When ZnCo2HfO6 (P21) is calculated with r²SCAN+U, the formation energy is -2.08 eV/atom. When MgAuScSiS4 (Pnnm) is calculated with r²SCAN+rVV10, the net magnetic moment is 0.00 μB/atom. When Cr2GaGe (P21) is calculated with r²SCAN, the formation energy is 0.01 eV/atom. We ran r²SCAN on Y2IrO5 (Pnma) (remark: the magnetic order is undecided) and found that its net magnetic moment is 0.02 μB/atom. When YCr (Pm-3m) (compare: elements) is calculated with BEEF-vdW, the formation energy in BEEF-vdW is 0.226 eV per atom and the spread of the formation energy over BEEF-vdW's ensemble is 0.220 eV per atom. We ran r²SCAN on Ba4Mn2TiSbO11 (I41md) and found that its shear modulus is 80 GPa and its Young's modulus is 197 GPa. We ran GGA-PBEsol on ZrReN2 (Pnma) and found that its bulk modulus is 309 GPa. When Mn3P (Pm-3m) is calculated with r²SCAN, the gain of a non-collinear order over the lowest collinear one is 109.2 meV per magnetic atom, the gain of a non-collinear order with the crystal held is 112.9 meV per magnetic atom, the gain of a non-coplanar order over the lowest flat or collinear one is 0.0 meV per magnetic atom, the gain of the lowest order found, collinear or not, over the try's own is 109.2 meV per magnetic atom and the lead of the lowest order, collinear or not, over parallel spins is 182 meV per magnetic atom. When CoPb (P4/nmm) is calculated with r²SCAN, the volume is 21.0 Å³/atom. When orthorhombic LaVO3 is calculated with r²SCAN+U, the bulk modulus is 177 GPa. When La2ZnNiS6 (P-1) is calculated with r²SCAN+rVV10, the net magnetic moment is 0.00 μB/atom. When BaLaMnF7 (P21/c) is calculated with HSE, the computed band gap is 6.15 eV. We ran r²SCAN+rVV10 on ZnBe4Te5 (I-4m2) and found that its density is 5.23 g/cm³, its energy above competing phases is 12 meV/atom and its cohesive energy is 3.44 eV/atom. We ran r²SCAN on VFe2Ir (P4/mmm) and found that its largest atomic moment is 2.71 μB, its magnetisation is 0.84 T and its size of the spin polarisation at Fermi level is 72 %. We ran r²SCAN+rVV10 on Al2HfTe5 (C2/m) and found that its volume is 32.6 Å³/atom. When CrSBr (Pmmn) is calculated with r²SCAN+rVV10 fit to orders, Monte Carlo, the Curie temperature by the fit to orders is 172 K. Experiment gives CrSBr (FeOCl type, Pmmn) a Curie temperature of 146 K (monolayer, second harmonic generation).